Simulation summary

Within r²SCAN+D3(BJ)-ATM, a neutral vacant S site (VS) (site 1 of 5) in Hf4TiS10 (P-3m1) (45-site supercell, all Δμ = 0 relative to the elemental phases) is found to have a defect formation energy of 4.44 eV.